PbCdAs2 [I-42d], neutral Cd-site vacancy, 32-atom supercell, referenced to the pure elements
functional: LDA
remark: doubtful: it includes the strain energy of another functional's geometry
E_form: 2.51 eV

YCu4P2 [P42/mnm], neutral Cu-on-Y antisite, 28-atom cell, from the pure elements
functional: PET-OMAD-S (machine-learned potential)
E_form: 4.22 eV

GaB4P4Sb [Imm2], neutral B-site vacancy (site 3 of 4), 50-atom supercell, referenced to the pure elements
functional: MACE-MPA-0 (machine-learned potential)
E_form: 2.00 eV

AlCu5P [P4/mmm], neutral H in an interstitial position, 28-atom supercell, referenced to the pure elements
functional: LDA
remark: doubtful: it includes the strain energy of another functional's geometry
E_form: 0.10 eV

NbTaTi [P3m1], neutral Ta-site vacancy, 27-atom supercell, referenced to the pure elements
functional: PBEsol
E_form: 2.49 eV

Sc5AsSe4 [Immm], neutral Se-on-Sc antisite (site 2 of 3), 30-atom supercell, referenced to the pure elements
functional: LDA
remark: doubtful: it includes the strain energy of another functional's geometry
E_form: 1.95 eV

TaW6Mo [Cmmm], neutral Mo vacancy, 32-atom cell, from the pure elements
functional: HSE06
remark: doubtful: it includes the strain energy of another functional's geometry
E_form: 4.99 eV

TaPt3Se8 [P-3m1], neutral Pt-on-Se antisite (site 1 of 4), 36-atom cell, from the pure elements
functional: PET-OMAD-S (machine-learned potential)
remark: doubtful: it includes the strain energy of another functional's geometry
E_form: 1.91 eV

Pb2CdSeTe2 [C2/m], neutral Pb vacancy (next to 1 Se and 5 Te), 36-atom cell, from the pure elements
functional: AM05
remark: doubtful: it includes the strain energy of another functional's geometry
E_form: 1.57 eV

AlYSi [I4_1md], neutral Y-site vacancy, 30-atom supercell, referenced to the pure elements
functional: r2SCAN
E_form: 3.50 eV

Mg4IrRhSn2 [P-6m2], neutral Rh-on-Ir antisite, 32-atom cell, from the pure elements
functional: r2SCAN
E_form: -0.11 eV

LuGe2TaO8 [I-4], neutral O-site vacancy (site 2 of 2), 24-atom supercell, referenced to the pure elements
functional: PBEsol
E_form: 3.65 eV

Pt2S2SeTe [Cm], neutral Se-on-Te antisite (site 2 of 2), 36-atom supercell, referenced to the pure elements
functional: r2SCAN
remark: doubtful: it includes the strain energy of another functional's geometry
E_form: -0.21 eV

Nb5TaAs3P3 [Imm2], neutral P-on-As antisite (site 3 of 3), 48-atom supercell, referenced to the pure elements
functional: vdW-DF2
remark: doubtful: it includes the strain energy of another functional's geometry
E_form: -1.06 eV

HfCrFeAl [F-43m], neutral Al-on-Hf antisite, 32-atom cell, from the pure elements
functional: PET-OMat-S (machine-learned potential)
E_form: 0.26 eV

MgTa2Pd9 [P4/mmm], neutral Ta vacancy, 24-atom cell, from the pure elements
functional: MS-PBEl
remark: doubtful: it includes the strain energy of another functional's geometry
E_form: 3.24 eV

ZrYPSe [R3m], neutral Y-site vacancy, 28-atom supercell, referenced to the pure elements
functional: HSE06
remark: doubtful: it includes the strain energy of another functional's geometry
E_form: 3.10 eV

SnPdCu2 [Pmn2_1], neutral Pd-on-Sn antisite, 32-atom supercell, referenced to the pure elements
functional: r2SCAN
E_form: 0.17 eV

AlCuCa [I4/mmm], neutral Ca-site vacancy, 30-atom supercell, referenced to the pure elements
functional: HSE06
remark: doubtful: it includes the strain energy of another functional's geometry
E_form: 2.67 eV

Co2AgCu [Cm], neutral Cu-on-Co antisite (next to 9 Co and 3 Cu), 36-atom cell, from the pure elements
functional: PBEsol
E_form: 0.25 eV

Hf2NiSi3 [Fmmm], neutral Si-on-Ni antisite, 36-atom cell, from the pure elements
functional: LDA
remark: doubtful: it includes the strain energy of another functional's geometry
E_form: 3.09 eV

YPo [Fm-3m], neutral Y-on-Po antisite, supercell size: 32 atoms, chemical potential limit: Y-rich
functional: PBEsol
remark: doubtful
E_form: 2.48 eV

Hg7CdS4Se4 [Pm], neutral Hg-site vacancy (site 3 of 7), 32-atom supercell, referenced to the pure elements
functional: GAM
remark: doubtful: it includes the strain energy of another functional's geometry
E_form: 1.46 eV

Al3GaIn2P6 [Pm], neutral native In interstitial, 24-atom supercell, referenced to the pure elements
functional: HSE06
remark: doubtful: it includes the strain energy of another functional's geometry
E_form: 4.39 eV